Ca2Pd5P2 (P4/mmm) by r²SCAN → volume per atom 16.7 Å³/atom
orthorhombic In₂PtMg (Cmcm) by r²SCAN → reflectance dip wavelength 580 nm, reflectance at the dip minimum 55 %
rhombohedral SrCs₆Cl₈ (R3̄) by r²SCAN+rVV10 → Vzz at the Cs nucleus 3.28 ×10²¹ V/m², quadrupole asymmetry parameter for cesium 0.54, modulus of the cesium nuclear quadrupole coupling e²Qq/h 0.272 MHz, max. NQR freq. (Cs) 0.057 MHz, Vzz at the Sr nucleus 0.63 ×10²¹ V/m², quadrupole asymmetry parameter for strontium 0.00
tetragonal MoNaK₂O₄ (I4̄) by r²SCAN+U → electron DOS mass mde 4.7 m_e, 300 K effective density of conduction-band states NC 2.5e+20 cm⁻³, spacing of the two lowest conduction bands in the spin channel of the CBM 0.08 eV, hole effective mass mh* 9.8 m_e, hole DOS effective mass 9.0 m_e, Nv at room temperature 6.8e+20 cm⁻³
tetragonal TaFr₂SCl₅ (I4mm) by r²SCAN+rVV10 → nearest-neighbour bond length d(Ta–S) 2.20 Å, nearest-neighbour bond length d(Ta–Cl) 2.41 Å, nearest-neighbour bond length d(Fr–S) 3.64 Å
tetragonal Sm₄Na₅Si₄O₁₆F (I4̄) by r²SCAN → Vzz at the Si nucleus 1.07 ×10²¹ V/m², quadrupole asymmetry parameter for silicon 0.24, Vzz at the F nucleus -3.49 ×10²¹ V/m², quadrupole asymmetry parameter for fluorine 0.00
tetragonal RbGaN₄H₈ (P4/n) by r²SCAN+rVV10 → calculated direct band gap 3.96 eV
BaCr(PO4)2 (P-3) by HSE → largest sphere-integrated Cr moment magnitude 1.72 μ_B
C40 TaSi2 (P6422) by r²SCAN → imaginary dielectric function ε2 (interband only) at 0.5 eV 43, imaginary dielectric function ε2 (interband only) at 0.75 eV 12, imaginary dielectric function ε2 (interband only) at 1 eV 8.5, imaginary dielectric function ε2 (interband only) at 1.25 eV 13, imaginary dielectric function ε2 (interband only) at 1.5 eV 19, imaginary dielectric function ε2 (interband only) at 2 eV 15
monoclinic Ge₃As₂P (C2/m) by r²SCAN+rVV10 → in-plane me* 0.34 m_e, electron DOS mass mde 0.81 m_e, 300 K effective density of conduction-band states NC 1.8e+19 cm⁻³, energy difference between the first and second conduction bands 0.11 eV, hole effective mass mh* 0.36 m_e, mh* (∥ layers) 0.63 m_e
rhombohedral NaCrC₂O₆ (R3̄) by HSE → calculated direct band gap 4.88 eV
C18H14O (P-1) by r²SCAN+rVV10 → E_f -0.03 eV per atom
hexagonal Ga₄MgBa (P6/mmm) by r²SCAN → absorption cross section per particle volume (C_abs/V) for a small sphere immersed in water, 400 to 700 nm 12 μm²/μm³, absorption cross section per particle volume (C_abs/V) for a small sphere immersed in water, 700 to 1350 nm 4.9 μm²/μm³
rhombohedral TiCuS₂ (R3m) by r²SCAN → mean Bader atomic volume of copper 13.0 Å³, mean Bader atomic volume of titanium 10.0 Å³, mean Bader atomic volume of sulfur 21.1 Å³
trigonal Ce₂O₂S (P3̄m1) by r²SCAN → m* of holes parallel to the (001) plane 7.9 m_e, c-axis hole mass mh,c 3.9 m_e
tetragonal Bi₈Ni₈SI (P4) by r²SCAN → nearest-neighbour bond length d(Ni–S) 2.22 Å, nearest-neighbour bond length d(Ni–Bi) 2.67 Å, nearest-neighbour bond length d(Bi–I) 4.06 Å
TbCr2Si2 (I4/mmm) by r²SCAN → reflectance dip wavelength 460 nm, reflectance at the dip minimum 41 %
tetragonal AuPd₆Pu (P4/mmm) by r²SCAN → PDOS(EF) of plutonium 6d orbitals per eV per atom of Pu 0.26, PDOS(EF) of plutonium 5f orbitals per eV per atom of Pu 0.35, PDOS(EF) of palladium 4d orbitals per eV per atom of Pd 0.23, PDOS(EF) of gold 5d orbitals per eV per atom of Au 0.14
Y3Rh4Zn (R-3m) by r²SCAN → bare conduction-electron plasma energy Ep 4.59 eV, lowest plasmon frequency 12.00 eV, localised surface plasmon Q factor (−ε1/ε2) for 633 nm light 0.33, solar-weighted absorptance of an optically thick sample 42 %, visible transmittance T_vis at a film thickness of 10 nm 37 %, hyperbolic bandwidth 0.00 eV
Mg2HfIr3 (Cmmm) by r²SCAN (remark: metallic, and in good metals electrons carry most of the heat) → bulk-to-shear modulus ratio 1.90, longitudinal speed of sound 4.64 km/s, sound velocity vT (shear mode) 2.58 km/s, average acoustic velocity 2.87 km/s, Debye temperature 342 K, minimum lattice contribution to the thermal conductivity 0.87 W/m-K
trigonal Pa₃TeI₇ (P3m1) by r²SCAN+rVV10 → Pa 6d electron count per atom (filled states) 2.6, Pa 5f electron count per atom (filled states) 1.8, protactinium 5f band centre (filled states only, valence band top at zero) -0.80 eV, Te 5s electron count per atom (filled states) 1.7, tellurium 5s band centre (filled states only, valence band top at zero) -10.75 eV, Te 5p electron count per atom (filled states) 4.2
BaIr2P2 (P3221) by r²SCAN → effective mass of electrons 0.51 m_e
Ca4GeSb (C2/c) by r²SCAN → E_f -0.79 eV per atom
monoclinic NiNTe (P2₁/c) by r²SCAN+rVV10 → density of states at the Fermi energy including spin-orbit interaction 0.46 per eV per atom